With transition-state theory on rev-vdW-DF2//r²SCAN+rVV10, we obtain for the reaction Ru(C6H6)(chd·H)* + H2 → RuH(C6H6)(chd·H)* + H* (with that H on an atom that held the fragment) on product state of O-H* + Ru(C₆H₆)(chd) → O-Ru(C₆H₆)(chd·H)* on a-HfO₂ at 6.7 OH nm⁻² (1.19 nm² cell, gas at 10 Pa) (remark: not checked against measurements; a barrierless path may exist; a lower path may exist; one patch of a glass that a learned potential made; with estimated vibrations) a log k (base 10, k in s⁻¹) for the surface reaction from the adsorbed state at 250 °C of -5.9.